Computed values

Formula; Symmetry; Functional; Remark; Result
Er2MnC4; P-1; r2SCAN; -; "mean Bader charge (Er) 1.82 e; mean Bader charge (Mn) 0.86 e; mean Bader charge (C) -1.12 e"
Fe4ErBaO7; C2, no. 5; r2SCAN+U; 4f levels left out; "energy above hull 47 meV/atom; density 6.00 g/cm³; net moment without 4f moments 0.00 μB per formula unit"
Mo2FeNaO8; C2/c, no. 15; r2SCAN+U; -; "mean Bader basin volume (Na) 9.1 Å³; mean Bader basin volume (Fe) 7.4 Å³; mean Bader basin volume (Mo) 10.9 Å³; mean Bader basin volume (O) 17.0 Å³"
AgTlS; Pnma, no. 62; r2SCAN; -; "electrons per atom (filled shells, Tl 6s) 1.9; band centre from the valence band top (filled shells, Tl 6s) -5.09 eV; electrons per atom (filled shells, Tl 6p) 1.1; electrons per atom (filled shells, Ag 4d) 9.8; band centre from the valence band top (filled shells, Ag 4d) -4.04 eV; electrons per atom (filled shells, S 3p) 4.8"
AuCr4V5; P4/mmm, no. 123; r2SCAN; -; "mean Bader basin volume (V) 11.5 Å³; mean Bader basin volume (Cr) 14.0 Å³; mean Bader basin volume (Au) 20.7 Å³"
MnLiCs2O4; Cmc21, no. 36; r2SCAN+U; -; mean spins with what they induce (Mn) 2 μB
C10H10O6; P-1, no. 2; r2SCAN+rVV10; -; "nearest neighbours (H–O) 0.99 Å; nearest neighbours (C–H) 1.08 Å; nearest neighbours (C–O) 1.21 Å"
KF·2H2O; Pmc21, no. 26; r2SCAN+rVV10; -; volume 11.2 Å³/atom
Na3AcBi2Te6; C2/m; r2SCAN+rVV10; -; "mean Bader basin volume (Na) 10.4 Å³; mean Bader basin volume (Bi) 26.5 Å³; mean Bader basin volume (Ac) 27.3 Å³; mean Bader basin volume (Te) 48.7 Å³"
GaBa4Si3; Pmm2, no. 25; r2SCAN; -; "nearest neighbours (Si–Si) 2.52 Å; nearest neighbours (Ga–Si) 2.56 Å; nearest neighbours (Ba–Si) 3.42 Å; nearest neighbours (Ba–Ga) 3.44 Å"
AuPbCl3; P21/c, no. 14; r2SCAN+rVV10; -; "field gradient Vzz (Pb) -8.59 ×10²¹ V/m²; field gradient's asymmetry (Pb) 0.89"
Al2Zn3Sr3; Cmcm, no. 63; r2SCAN; -; "nearest neighbours (Zn–Al) 2.61 Å; nearest neighbours (Sr–Zn) 3.23 Å"
Cs2PuCl6; Fm-3m; r2SCAN+rVV10; -; electron effective mass 9.00 m_e
Pa4Na3CsO12; Im-3, no. 204; HSE06; -; calculated band gap 4.99 eV
GaPdRhTi; I-4m2, no. 119; r2SCAN; -; resistivity times mean free path along worst axis 62.8 ×10⁻¹⁶ Ω m²
GaRh5Sc4; P4/mmm, no. 123; r2SCAN; -; formation energy -1.01 eV/atom